Simulation summary

La on Si's site near the interface of SiO2 on the polar faces of 4H-SiC, 0.9 Å into the 4H-SiC from interface 2, the C face, (000-1), of 4H-SiC against SiO2, at a site bonded to 4 C by HISS (remark: one site in one model; includes a wider rearrangement of the stack; not converged with the cell's size) -> effective electron correlation energy, U_eff, of the defect in charge state -1 1.73 eV